Compound, Case, Functional, Remark, Te 3d core-level shift (CLS) referenced to the ideal bulk crystal [eV]
zincblende CdTe, "Ag–vacancy defect pair (AgCd–VTe), charge +1, atom: Te with 1 Ag at 2.71 Å and 3 Cd at 2.80 to 2.82 Å, 2.7 Å from the defect", HSE06 ΔSCF on r2SCAN geometries, "such values missed their lab check, which had only other elements", 0.02